| compound | case | theory | remark | quadrupole coupling C_Q of ⁶⁷Zn [MHz] | field-gradient asymmetry η |
|---|---|---|---|---|---|
| non-crystalline InGaZnO4 | Zn atom (neighbours O at 1.89, 1.96 and 2.11 Å; H at 1.59 Å; nearest metal Ga at 2.92 Å; 1.59 Å from the defect) at interstitial H (charge -1; as H on metal; nearest metals Zn at 1.6 Å, In at 1.9 Å, Zn at 2.6 Å, Ga at 3.0 Å and In at 3.3 Å) | r2SCAN | such values missed their lab check; a learned potential made the glass; usually not the lowest form at this charge | 25.9 | 0.87 |